DFT results

| Formula | Space group | System | Theory | Remark | Result |
|---|---|---|---|---|---|
| tetragonal Hf2CN(001) surface | I41/amd | 9.1 Å film | rev-vdW-DF2 | - | average DOS within approximately ±0.2 eV of the Fermi level 0.166 states/eV per atom |
| hexagonal Au2Ga2Sn | P63/mmc | - | GGA-PBEsol | - | average DOS within approximately ±0.2 eV of the Fermi level 0.349 states/eV per atom |
| tetragonal CaPdGa2Ge(100) surface | I4mm | 6.2 Å film | r²SCAN | - | average DOS within approximately ±0.2 eV of the Fermi level 0.467 states/eV per atom |
| HfGe2 | - | (100)-oriented slab, about 8 Å thick, with Sn for the outermost Ge | r²SCAN | - | average DOS within approximately ±0.2 eV of the Fermi level 0.557 states/eV per atom |
| NbMoN | P3m1 | (11-20) surface, 7.7 Å film | HSE | - | average DOS within approximately ±0.2 eV of the Fermi level 0.375 states/eV per atom |
| trigonal CaScCu2Ga2(11-20) surface | P-3m1 | 4.3 Å film | HSE | - | average DOS within approximately ±0.2 eV of the Fermi level 0.323 states/eV per atom |
| orthorhombic SrRhZn(010) surface | Pnma | 9.0 Å film | GGA-PBEsol | - | average DOS within approximately ±0.2 eV of the Fermi level 0.419 states/eV per atom |
| Ta3W | - | (110)-oriented slab, about 9 Å thick, with V for the outermost W | GGA-PBEsol | - | average DOS within approximately ±0.2 eV of the Fermi level 1.191 states/eV per atom |
| CaCuSn | P4/nmm | (100) surface, 8.9 Å film | r²SCAN | - | average DOS within approximately ±0.2 eV of the Fermi level 0.633 states/eV per atom |
| orthorhombic TiMo3 | Cmmm | - | DFT-LDA | - | average DOS within approximately ±0.2 eV of the Fermi level 0.888 states/eV per atom; average v_F 4.371 10⁵ m/s |
| monoclinic TiNb4(100) surface | C2/m | 20.2 Å film | GGA-PBEsol | - | average DOS within approximately ±0.2 eV of the Fermi level 1.444 states/eV per atom |
| rutile-type PdF2 | P42/mnm | - | r²SCAN | - | average DOS within approximately ±0.2 eV of the Fermi level 0.853 states/eV per atom |
| monoclinic PdAuAg4(100) surface | C2/m | 8.5 Å film | GGA-PBEsol | - | average DOS within approximately ±0.2 eV of the Fermi level 0.315 states/eV per atom |
| tetragonal Ag3Cu2(110) surface | P4mm | 8.1 Å film | HSE | doubtful | average DOS within approximately ±0.2 eV of the Fermi level 0.269 states/eV per atom |
| hexagonal Ir2B3 | P63/mmc | - | r²SCAN | - | average DOS within approximately ±0.2 eV of the Fermi level 0.212 states/eV per atom |
| Ba2Pt3 | - | (110) film, about 7 Å thick | DFT-LDA | - | average DOS within approximately ±0.2 eV of the Fermi level 0.492 states/eV per atom |
| tetragonal Sc5GaTe4 | I4/m | - | GGA-PBEsol | - | average DOS within approximately ±0.2 eV of the Fermi level 0.494 states/eV per atom; arithmetic mean of the Voigt and Reuss shear moduli 38.71 GPa; polycrystalline Young's modulus (Hill) 97.81 GPa; elastic modulus C11 140.7 GPa; elastic modulus C12 38.42 GPa; elastic modulus C13 21.74 GPa |
| tetragonal Ir3Si(101) surface | I4/mcm | 8.7 Å film | vdW-DF2 | - | average DOS within approximately ±0.2 eV of the Fermi level 0.806 states/eV per atom |
| Ru2AuAl3 | - | (110) film, about 11 Å thick (on the ordered crystal's own axes), with Mg for the outermost Al | GGA-PBEsol | - | average DOS within approximately ±0.2 eV of the Fermi level 0.757 states/eV per atom |
| tetragonal YIrSi3(100) surface | I4mm | 6.2 Å film | MS-PBEl | - | average DOS within approximately ±0.2 eV of the Fermi level 0.362 states/eV per atom |
| orthorhombic CuTiGe(010) surface | Pnma | 7.6 Å film | HSE | - | average DOS within approximately ±0.2 eV of the Fermi level 0.489 states/eV per atom |
| triclinic Ag7Al3 | P-1 | - | DFT-LDA | doubtful | average DOS within approximately ±0.2 eV of the Fermi level 0.237 states/eV per atom |
| ZrAuCu | I4mm | (100) surface, 6.8 Å film | GGA-PBEsol | - | average DOS within approximately ±0.2 eV of the Fermi level 0.913 states/eV per atom |
| Mg3Y3PtSi2 | P-62m | (10-10) surface, 12.4 Å film | r2SCAN+SOC | - | average DOS within approximately ±0.2 eV of the Fermi level 0.368 states/eV per atom |
| tetragonal ordered Hf0.5Ti1.5CN(110) surface | P4mm | 6.5 Å film | r²SCAN | - | average DOS within approximately ±0.2 eV of the Fermi level 0.286 states/eV per atom |
| tetragonal BaIr4In6(001) surface | I-42m | 9.9 Å film | HSE | - | average DOS within approximately ±0.2 eV of the Fermi level 0.517 states/eV per atom |
| WRh2Cu | - | (100)-oriented slab, about 8 Å thick ({110} on the underlying tetragonal axes), with Ag for the outermost Cu | r²SCAN | - | average DOS within approximately ±0.2 eV of the Fermi level 0.961 states/eV per atom |
| orthorhombic VFePt2 | Pmmn | - | BEEF-vdW | doubtful | average DOS within approximately ±0.2 eV of the Fermi level 0.642 states/eV per atom; electron spin polarization in an energy window around E_F -24.83 %; maximum spin magnetic moment on a single atom 2.686 μB |
| LaSi | - | (001)-oriented slab, about 12 Å thick, with Y for the outermost La | GGA-PBEsol | - | average DOS within approximately ±0.2 eV of the Fermi level 0.932 states/eV per atom |
| trigonal Sc2Hf3N4(10-11) surface | P-3m1 | 5.4 Å film | GGA-PBEsol | - | average DOS within approximately ±0.2 eV of the Fermi level 0.438 states/eV per atom |
| Ge2Si2C | Cm | - | r²SCAN | - | average DOS within approximately ±0.2 eV of the Fermi level 0.030 states/eV per atom |
| rhombohedral YScAsTe | R3m | - | r2SCAN+D3(BJ)-ATM | - | average DOS within approximately ±0.2 eV of the Fermi level 0.522 states/eV per atom; average v_F 3.649 10⁵ m/s |